First-principles data

tetragonal Fe₄IrAl₅ (space group P4/mmm) | MS-B86bl (remark: doubtful: it includes the strain energy of another functional's geometry) | formation energy: -0.43 eV/atom
tetragonal Ta₂MnIn (space group P4/mmm) | RPA@PBEsol (remark: doubtful: it includes the strain energy of another functional's geometry) | formation energy: 0.01 eV/atom
tetragonal ordered MnSe₀.₂Te₀.₈ (space group I4̄m2) | DFT-PBEsol (remark: not the ground state) | formation energy: 0.10 eV/atom
rhombohedral ordered SnS₀.₅Te₀.₅ (space group R3̄m) | RPA@r²SCAN | formation energy: -0.35 eV/atom
cubic FrKLaAgCl₆ (space group F4̄3m) | PET-MAD-S 1.6 (machine-learned potential) | formation energy: -2.12 eV/atom
trigonal Mg₂HgZnS₄ (space group P3m1) | DFT-r2SCAN | formation energy: -1.10 eV/atom
monoclinic ScZr₅ (space group Cm) | r²SCAN-L (remark: doubtful: it includes the strain energy of another functional's geometry) | formation energy: -0.02 eV/atom
C10Br8 (space group P21/c) | r²SCAN+D3(BJ)-ATM | formation energy: 0.11 eV/atom